{"compound": "HfZrO4", "space_group": "Pc", "system": "vacancy of Hf next to interstitial H, polar orthorhombic phase, Hf and Zr in alternate (001) planes, charge -3, atom: O with 1 H at 0.97 Å, 1 Hf at 2.14 Å and 1 Zr at 2.18 Å, 1.0 Å from the defect", "method": "r2SCAN ΔSCF", "remark": "such values missed their lab check", "O 1s binding energy shift with respect to the corresponding site in the pristine bulk [eV]": 1.00, "O 1s XPS chemical shift vs. the mean of all oxygen sites in the defect-free crystal [eV]": 0.78, "O 1s initial-state CLS vs. the equivalent site in defect-free bulk [eV]": 0.24, "core-hole screening component of the oxygen 1s XPS chemical shift vs. the same crystallographic site in the defect-free crystal [eV]": 0.76}
{"compound": "amorphous InGaZnO4 of low density (5.24 g/cm³)", "system": "O atom (neighbours Ga at 1.84 Å (which has 4 O), Ga at 1.85 Å (4 O), In at 2.16 Å (5 O); 2.94 Å from the defect) at an O vacancy (charge 0; the missing O was bonded to 2 Ga and 1 Zn; nearest metals Zn at 1.4 Å, Ga at 1.7 Å, Ga at 2.8 Å, Ga at 3.6 Å and In at 3.7 Å)", "method": "HSE06 ΔSCF on r2SCAN geometries", "remark": "not checked against measurements; a learned potential made the glass", "O 1s binding energy relative to the average for oxygen in the defect-free film [eV]": 0.69}
{"compound": "a-In–Ga–Zn–O with cation ratio In:Ga:Zn = 2:1:1", "system": "O atom (of a hydroxyl; neighbours In at 2.13 Å (which has 6 O), In at 2.18 Å (6 O), In at 2.51 Å (5 O); H at 1.004 Å; 1.0 Å from the defect) at interstitial H (charge -1; as a hydroxyl; nearest metals In at 2.8 Å, In at 2.8 Å, In at 2.9 Å, In at 3.0 Å and In at 3.1 Å)", "method": "LAK ΔSCF on r2SCAN geometries", "remark": "a learned potential made the glass; it may ionize in a larger cell; metals trap two of the electrons, and in HSE06 such forms are almost never as stable as charge +1; includes a lasting rearrangement of the glass; without the cell's charged background, about 0.2 eV higher per unit of positive charge", "O 1s binding energy relative to the average for oxygen in the defect-free film [eV]": 0.84}
{"compound": "monoclinic HfO2", "space_group": "P21/c", "system": "La on Hf's site next to a vacancy of O, charge +1, on the O site with 3 Hf at 2.04 to 2.14 Å, atom: O with 4 Hf at 2.10 to 2.42 Å, 2.1 Å from the defect", "method": "HSE06 ΔSCF on r2SCAN geometries", "remark": "such values missed their lab check", "O 1s binding energy shift with respect to the corresponding site in the pristine bulk [eV]": 0.77, "O 1s XPS chemical shift vs. the mean of all oxygen sites in the defect-free crystal [eV]": 1.03}
{"compound": "amorphous Al2O3 with an amorphous ZrO2 overlayer", "system": "O atom (bonded to 3 Al at 1.80 to 1.94 Å; 2.4 Å from the defect's centre; 2.7 Å into the amorphous Al2O3 from the interface) at an O vacancy (charge 0; 3.1 Å into the amorphous Al2O3 from the interface) in a stack", "method": "HSE06 ΔSCF", "remark": "atoms' shifts narrowly missed their lab check; one small model of the interface; includes a wider rearrangement of the stack; includes this model's interface dipole", "O 1s XPS peak shift toward higher binding energy from the average position inside the amorphous ZrO2 before the defect is introduced [eV]": 0.48}
{"compound": "a-In–Ga–Zn–O with cation ratio In:Ga:Zn = 2:3:1", "system": "O atom (neighbours Ga at 1.83 Å (which has 4 O), Ga at 1.84 Å (4 O), Zn at 2.35 Å (5 O), In at 2.37 Å (6 O)), defect-free, quenched sample 1", "method": "LAK ΔSCF on r2SCAN geometries", "remark": "not checked against measurements; a learned potential made the glass", "O 1s binding energy relative to the average for oxygen in the defect-free film [eV]": 0.23}
{"compound": "magnesium monoxide", "system": "(H_{i} + B_{Mg}) complex, charge 0, atom: O with 5 Mg at 1.95 to 2.07 Å, 2.1 Å from the defect", "method": "PBEsol ΔSCF on r2SCAN geometries", "remark": "such values missed their lab check", "ΔEB(O 1s) relative to the perfect crystal [eV]": -0.88}
{"compound": "non-crystalline Ga2O3", "system": "O atom (of a hydroxyl; neighbours Ga at 1.87 Å (which has 4 O), Ga at 1.95 Å (5 O); H at 1.002 Å; 1.0 Å from the defect) at interstitial H (charge +1; as a hydroxyl; nearest metals Ga at 2.4 Å, Ga at 2.4 Å, Ga at 2.7 Å, Ga at 2.7 Å and Ga at 2.7 Å)", "method": "LAK ΔSCF on r2SCAN geometries", "remark": "a learned potential made the glass; without the cell's charged background, about 0.2 eV higher per unit of positive charge", "O 1s binding energy relative to the average for oxygen in the defect-free film [eV]": 1.12}
{"compound": "non-crystalline Ga-Zn oxide of metal composition Ga:Zn = 2:1", "system": "O atom (neighbours Ga at 1.85 Å (which has 4 O), Ga at 1.92 Å (4 O), Ga at 1.96 Å (5 O); 2.21 Å from the defect) at an O vacancy (charge +2; the missing O was bonded to 3 Ga; nearest metals Ga at 2.0 Å, Ga at 2.2 Å, Ga at 2.4 Å, Zn at 3.1 Å and Ga at 3.1 Å)", "method": "HSE06 ΔSCF on r2SCAN geometries", "remark": "not checked against measurements; a learned potential made the glass; without the cell's charged background, about 0.2 eV higher per unit of positive charge", "O 1s binding energy relative to the average for oxygen in the defect-free film [eV]": 1.12}
{"compound": "amorphous InGaZnO4 with an amorphous SiO2 overlayer", "system": "O atom (bonded to 1 Ga at 1.86 Å and 2 In at 2.15 to 2.34 Å; 2.8 Å from the defect's centre; 1.6 Å into the amorphous InGaZnO4 from the interface) at an O vacancy with added H (charge +1; 0.4 Å into the amorphous SiO2 from the interface) in a stack", "method": "HSE06 ΔSCF", "remark": "atoms' shifts narrowly missed their lab check; one small model of the interface", "O 1s XPS peak shift toward higher binding energy from the average position inside the amorphous InGaZnO4 before the defect is introduced [eV]": 0.16}
{"compound": "non-crystalline In-Ga oxide of metal composition In:Ga = 1:1", "system": "O atom (neighbours Ga at 1.84 Å (which has 4 O), Ga at 1.85 Å (4 O), In at 2.10 Å (6 O)), defect-free, quenched sample 4", "method": "LAK ΔSCF on r2SCAN geometries", "remark": "not checked against measurements; a learned potential made the glass", "O 1s binding energy relative to the average for oxygen in the defect-free film [eV]": 0.25}
{"compound": "amorphous SiO2 with 4.1 OH per nm²", "system": "O atom (bonded to C and Hf; one of 3 alike) of intact adsorbed Hf(OMe)4, coverage 0.69 per nm²", "method": "r2SCAN ΔSCF on r2SCAN+rVV10 geometries", "remark": "not checked against measurements; one small patch, and a learned potential made the glass; the surface is metastable, as it has a lower form", "O 1s binding energy shift relative to O bonded to C and Hf in gas-phase Hf(OMe)4 [eV]": -0.10, "initial-state part of the O 1s shift (relative to O bonded to C and Hf in gaseous Hf(OMe)4) [eV]": 0.86, "final-state (screening) part of the O 1s shift (relative to O bonded to C and Hf in gaseous Hf(OMe)4) [eV]": -0.96}
{"compound": "(2×2) phase of fcc-site O on Ir(111) at 1/4 ML coverage", "system": "O atom (in C5MoO5; bonded to C and Mo; one of 2 alike) of reacted Mo(CO)6 (split into C5MoO5 (on Ir and O) and CO (on Ir)), coverage 0.98 per nm²", "method": "r2SCAN ΔSCF on r2SCAN+rVV10 geometries", "remark": "not checked against measurements; other products may be lower", "chemical shift ΔEb of the O 1s photoelectron line against C-bonded O in Mo hexacarbonyl vapour, on adding the substrate's work function before adsorption [eV]": -3.17, "initial-state part of the O 1s shift (relative to O bonded to C in gaseous hexacarbonylmolybdenum, after adding the adsorbate-free surface's work function) [eV]": -0.83, "final-state (screening) part of the O 1s shift (relative to O bonded to C in gaseous hexacarbonylmolybdenum, after adding the adsorbate-free surface's work function) [eV]": -2.34}
{"compound": "SiO2/Si(001) stack (structure 2)", "system": "O atom (bonded to 1 H at 0.98 Å and 2 Si at 1.77 to 1.78 Å; bonded to the added H; 4.8 Å into the amorphous SiO2 from the interface) at interstitial H (charge +1; 5.4 Å into the amorphous SiO2 from the interface) in a stack", "method": "HSE06 ΔSCF", "remark": "atoms' shifts narrowly missed their lab check; one small model of the interface", "O 1s XPS peak shift toward higher binding energy from the average position inside the amorphous SiO2 before the defect is introduced [eV]": 3.98}
{"compound": "a-In–Ga–Zn–O with cation ratio In:Ga:Zn = 1:2:1", "system": "O atom (of a hydroxyl; neighbours Zn at 1.92 Å (which has 4 O), Zn at 1.99 Å (5 O); H at 0.964 Å; 0.96 Å from the defect) at interstitial H (charge +1; as a hydroxyl; nearest metals Zn at 2.4 Å, Zn at 2.5 Å, Zn at 2.7 Å, Ga at 3.1 Å and Ga at 3.1 Å)", "method": "r2SCAN ΔSCF", "remark": "a learned potential made the glass; without the cell's charged background, about 0.2 eV higher per unit of positive charge", "O 1s binding energy relative to the average for oxygen in the defect-free film [eV]": 1.32}
{"compound": "SiO2 on the polar faces of 4H-SiC (model 4)", "system": "O atom (bonded to 2 Si at 1.64 to 1.67 Å with an angle of 136°; 1.0 Å into the amorphous SiO2 from the interface at the Si face (0001) of 4H-SiC) in a stack", "method": "r2SCAN ΔSCF on HSE06 geometries", "remark": "atoms' shifts narrowly missed their lab check; one small model of the interface", "core-level shift (CLS) of O 1s from its mean binding energy at interior sites of the amorphous SiO2 [eV]": -0.72}